DFT results

Q: What does DFT (PBE) give for TaNbSb2O10 [P1]?
A: The energy of mixing from NbSbO5 and TaSbO5 in the Cc structure is 0.267 meV/atom.